Simulation summary

Calculations on BeMgCd2Te4 (space group Cm) with DFT-HSE06 (remark: doubtful: it includes the strain energy of another functional's geometry) yield a mixing enthalpy with respect to Cm BeCd$_{3}$Te$_{4}$ and Cm BeMg$_{3}$Te$_{4}$ of 3.791 meV/atom.